Computed values

GGA-PBE gives the (11-20) surface of AgAl (P-6m2) (8.9 Å film) a vacuum work function of 4.09 eV.
GGA-PBEsol predicts that the (110) surface of TiMoSi4 (F222) (8.0 Å film) has a vacuum work function of 4.13 eV.
r²SCAN gives the (11-20) surface plane of TaNbCN (P3m1, No. 156) (d_slab = 7.5 Å) a vacuum work function of 4.21 eV.
AM05 predicts that the (100) surface plane of murashkoite (FeP) (d_slab = 10.2 Å) (remark: not the ground state) has a vacuum work function of 4.76 eV.
GGA-PBE gives the (111) surface plane of pyrite-type PtSb2 (Pa-3, No. 205) (d_slab = 7.5 Å) (remark: doubtful: the cell's symmetry or starting geometry may have kept it from a lower structure) a vacuum work function of 4.54 eV.
GGA-PBE predicts that a (110) film of RuAl (about 8 Å thick, with Si for the outermost Al) has a vacuum work function of 4.74 eV.
GGA-PBE gives the (100) surface of TiMoGe2Si2 (C2) (6.3 Å film) a vacuum work function of 4.33 eV.
optB88-vdW gives the (0001) surface plane of ScCd3 (P63/mmc, No. 194) (d_slab = 4.9 Å) a vacuum work function of 3.63 eV.
r²SCAN gives the (010) surface plane of Ti4CN3 (C2/m, No. 12) (d_slab = 6.0 Å) a vacuum work function of 3.48 eV.
GGA-PBE gives the (001) surface plane of MoPt2-type VPt2 (Immm, No. 71) (d_slab = 16.8 Å) a vacuum work function of 5.23 eV.
PBE+D3(BJ) predicts that a sheet of HfTiSe4 (C2/m) (2 layers) has a vacuum work function of 5.30 eV.
r²SCAN gives the (110) surface of IrCoCdSi (P4mm) (4.0 Å film) a vacuum work function of 4.63 eV.